Li4RuSbO6 [C2, monoclinic] was studied in DFT-r2SCAN, where its field gradient Vzz (Ru) equals -18.4 ×10²¹ V/m², its field gradient's asymmetry (Ru) equals 0.08, its quadrupole coupling size (Ru) equals 205 MHz, its highest NQR line (Ru) equals 61.4 MHz, its field gradient Vzz (Sb) equals 2.70 ×10²¹ V/m² and its field gradient's asymmetry (Sb) equals 0.53.
Within DFT-r2SCAN, Ca2La2Co [P4/mmm, tetragonal] is found to have an elastic constant (C11) of 53.0 GPa, an elastic constant (C12) of 19.9 GPa, an elastic constant (C13) of 17.5 GPa, an elastic constant (C33) of 52.8 GPa, an elastic constant (C44) of 14.7 GPa and an elastic constant (C66) of 21.6 GPa.
CrGeAsO [Pmc21, orthorhombic] was studied in DFT-r2SCAN, where its plasma frequency equals 4.67 eV, its rms Fermi velocity equals 6.53 ×10⁵ m/s, its resistivity times mean free path equals 17.3 ×10⁻¹⁶ Ω m², its lowest plasma frequency equals 0.98 eV, its highest plasma frequency equals 7.86 eV and its resistivity times mean free path along best axis equals 6.57 ×10⁻¹⁶ Ω m².
Within r2SCAN+U, FeSn2F6 [P21/c, monoclinic] is found to have a mean Bader charge (Fe) of 1.59 e, a mean Bader charge (Sn) of 1.59 e and a mean Bader charge (F) of -0.79 e.
NiPdIn2 [Fm-3m] was studied in DFT-r2SCAN, where its volume equals 16.4 Å³ per atom.
CoGa2 [I4/mmm] was studied in DFT-r2SCAN, where its mean Bader basin volume (Co) equals 13.7 Å³ and its mean Bader basin volume (Ga) equals 15.3 Å³.
Within r2SCAN shifted to the HSE06 gap, BaTe2O6 [Cmcm, orthorhombic] is found to have an onset of direct absorption at 1 per μm of 4.17 eV, a calculated onset above band gap of 0.84 eV, an onset of direct absorption at 10 per μm of 4.22 eV, a direct absorption at 589 nm of 0.00 per μm and an efficiency of an ideal solar cell 0.5 μm thick by direct absorption of 0.0 %.
AcCoPaO5 [C2/c] was studied in r2SCAN+U, where its sizes of spin moments (with spin-orbit coupling, Co) equals 2.48 μB.
Within DFT-r2SCAN, Pd3S4 [Fd-3m, cubic] is found to have an interband ε2 (3 eV) of 12 and an interband ε2 (5 eV) of 3.7.
Within DFT-r2SCAN, Hf2Pd2Al [P4/mbm, tetragonal] is found to have a nearest neighbours (Hf–Pd) of 2.66 Å and a nearest neighbours (Pd–Al) of 2.87 Å.
Within DFT-r2SCAN, Au7ZnIn2Sb2 [I4/mmm, tetragonal] is found to have a mean Bader basin volume (Au) of 22.0 Å³, a mean Bader basin volume (Zn) of 11.8 Å³, a mean Bader basin volume (In) of 24.7 Å³ and a mean Bader basin volume (Sb) of 25.1 Å³.
Within r2SCAN+U+rVV10, KNiBr3 [Pnma] is found to have a nearest neighbours (Ni–Br) of 2.49 Å and a nearest neighbours (K–Br) of 3.27 Å.
Nb8Al [Fmmm, orthorhombic] was studied in DFT-r2SCAN, where its mean Bader charge (Nb) equals 0.01 e and its mean Bader charge (Al) equals -0.11 e.
Within r2SCAN+rVV10 shifted to the HSE06 gap, C16H12Cl2OS [P21, monoclinic] is found to have a refractive index at long wavelengths of 2.04, an electronic permittivity of 4.15, a refractive index at 589 nm of 2.50, a birefringence at long wavelengths of 0.821, a birefringence at 589 nm of 1.780 and an onset of direct absorption at 1 per μm of 2.28 eV.
Co3Rh [P63/mmc] was studied in DFT-r2SCAN, where its energy of formation equals 0.00 eV per atom.
Hf4GeP [P4/mcc, tetragonal] was studied in DFT-r2SCAN, where its field gradient Vzz (Hf) equals -5.74 ×10²¹ V/m², its field gradient's asymmetry (Hf) equals 0.98, its quadrupole coupling size (Hf) equals 468 MHz, its highest NQR line (Hf) equals 90.0 MHz, its field gradient Vzz (Ge) equals 12.5 ×10²¹ V/m² and its field gradient's asymmetry (Ge) equals 0.00.
RbYCu2Sb2 [P-3m1] was studied in r2SCAN+rVV10, where its energy of formation equals -0.65 eV per atom.
KNp(AsO4)2 [C2/m, monoclinic] was studied in DFT-r2SCAN, where its mean electron mass equals 5.70 electron masses.
Cs4TlBr6 [R-3, rhombohedral] was studied in r2SCAN+rVV10, where its band centre from the valence band top (filled shells, Br 4p) equals -1.70 eV.
Na2TcBr6 [P21/c, monoclinic] was studied in r2SCAN+rVV10, where its largest spin moment within a sphere equals 2.20 μB, its mean spin splitting in the top 1 eV of filled states equals 0.021 eV, its mean spin splitting in the bottom 1 eV of empty states equals 0.006 eV and its best other order less best altermagnet equals 0.0 meV per magnetic atom.
LaMgTl [P-62m, hexagonal] was studied in DFT-r2SCAN, where its quadrupole coupling size (Mg) equals 2.00 MHz and its highest NQR line (Mg) equals 0.597 MHz.
Within DFT-r2SCAN, BaSrPuN3 [C2/c] is found to have a nearest neighbours (Pu–N) of 2.13 Å, a nearest neighbours (Sr–N) of 2.51 Å and a nearest neighbours (Ba–N) of 3.04 Å.
Nb2Co2Pt [P4/mbm, tetragonal] was studied in DFT-r2SCAN, where its interband ε2 (3 eV) equals 30 and its interband ε2 (5 eV) equals 12.
Within DFT-r2SCAN, YVSi [P4/nmm, tetragonal] is found to have a site moments (Y) of 0.21 μB.